Crystal & Symmetry & System & Method & Remark & Result \\
\hline
triclinic RbHSeO4 & P1 & F(O) defect (site 5 of 12), doped with 8.33% fluorine & hybrid DFT (HSE06) & doubtful: two programs disagree under PBEsol & lattice constant b 7.996 Å; mean distance from the doped site to its nearest neighbour 0.986 Å \\
monoclinic Ag2HgSiSSe3 & Cm & Te(S) defect, 1 out of 4 & DFT (r2SCAN) & - & lattice constant b 8.258 Å; lattice constant c 7.253 Å; mean distance from the doped site to its nearest neighbour 2.506 Å; change in volume per atom 2.592 % \\
monoclinic Hf2TiNi2 & C2/m & Pd(Ni) defect, 1 out of 14 & DFT (r2SCAN) & doubtful: the cells may differ in a second way, such as a distortion that only some of them made, so their differences needn't come from the stated change & lattice constant b 8.564 Å; change in volume per atom 1.070 % \\
Pb3Sn2HgTe6 & Pm & Sb substituting for Te (next to 5 Pb and 1 Sn), 1 in 12 & DFT (r2SCAN) & - & lattice constant b 4.485 Å; mean distance from the doped site to its 6 nearest neighbours 3.157 Å; change in volume per atom -1.158 % \\
thortveitite-type In2Ge2O7 & - & Ta(In) defect, doped with 25% tantalum & DFT (r2SCAN) & doubtful & lattice constant b 8.809 Å \\
Pb3O4 & Pbam & As substituting for Pb (site 1 of 2), 1 in 12 & DFT (r2SCAN) & - & lattice constant b 9.801 Å; lattice constant c 3.419 Å; mean distance from the doped site to its 6 nearest neighbours 1.881 Å; change in volume per atom -2.988 % \\
Li2CoSnS4 & Pc & Zn substituting for Li (site 2 of 2), 1 in 8 & DFT (r2SCAN) & doubtful & lattice constant b 6.742 Å \\
KIO2F2 & Pca21 & Ir substituting for I, 1 in 4 & DFT (r2SCAN) & doubtful & lattice constant b 6.327 Å; lattice constant c 7.697 Å; change in volume per atom -9.557 % \\
Mg6CuGa & Amm2 & Li substituting for Mg (site 2 of 4), 1 in 24 & DFT (r2SCAN) & doubtful: the cells may differ in a second way, such as a distortion that only some of them made, so their differences needn't come from the stated change & lattice constant b 6.461 Å; lattice constant c 10.07 Å; mean distance from the doped site to its 12 nearest neighbours 3.037 Å \\
α-V2O5 & Pmmn & H substituting for O (1-fold site), 5% H & DFT (r2SCAN) & doubtful & lattice constant b 11.55 Å; lattice constant c 4.286 Å; mean distance from the doped site to its nearest neighbour 1.607 Å; change in volume per atom -1.284 % \\
monoclinic CuO2F2 & C2/m & - & r2SCAN+D3(BJ) & - & lattice constant b 2.914 Å; β of the conventional cell 93.38 ° \\
orthorhombic CaSn3S4 & Cmmm & Br(S) defect (next to 2 Ca and 4 Sn), 1 out of 16 & DFT (r2SCAN) & - & lattice constant b 11.72 Å; lattice constant c 4.089 Å; mean distance from the doped site to its 6 nearest neighbours 3.156 Å \\
monoclinic Pb4Sn3Se2Te5 & Cm & Sb(Pb) defect (site 4 of 4), 1 out of 12 & DFT (r2SCAN) & - & lattice constant b 4.452 Å; mean distance from the doped site to its 6 nearest neighbours 3.160 Å \\
monoclinic CaRu2Ga5 & C2/m & - & DFT (r2SCAN) & doubtful & lattice constant b 7.826 Å \\
monoclinic Sb2Te5 & C2/m & - & rev-vdW-DF2 & - & lattice constant b 4.205 Å; density 5.928 g/cm³; β of the conventional cell 116.9 °; mean distance from Te to its 2 nearest neighbours 2.996 Å \\
triclinic InCrBF6 & P1 & - & DFT-PBEsol & doubtful & lattice constant b 5.700 Å; lattice constant c 5.762 Å \\